DFT results

Compound & Space group & Functional & Result \\
\hline
post-perovskite sodium zinc fluoride & - & DFT-r2SCAN & energy above hull (E_hull) 13 meV per atom; atomisation energy per atom 3.79 eV atom⁻¹; density ρ 4.28 g cm⁻³ \\
CaRhSb₂ & P4/nmm, No. 129 & DFT-r2SCAN & wavelength of the dip in R(λ) 420 nm; minimum reflectance of the dip 38 % \\
KBi4F13 & I-4 & DFT-r2SCAN & calculated energy gap 5.72 eV \\
YScO₂Te & P2₁/m, No. 11 & DFT-HSE06 & calculated energy gap 2.04 eV \\